Pt4Ni3PdAu4Ga4 [I4mm, no. 107] / LDA (remark: doubtful: it includes the strain energy of another functional's geometry) / E_form -0.31 eV atom⁻¹
Ta7Mo [R-3m, no. 166] / MS-B86bl / DOS within ~0.2 eV of E_F 1.104 states/eV per atom
LiVPtZn [F-43m, no. 216] / HSE06 / V/N 13.3 Å³ per atom
HfPdCu [I4mm, no. 107] / SevenNet-l3i5 (machine-learned potential) / VRH shear modulus G 37.79 GPa / VRH-averaged elastic modulus E 104.8 GPa / elastic constant C11 169.4 GPa / elastic constant C12 148.6 GPa / elastic constant C13 124.1 GPa / elastic constant C33 266.9 GPa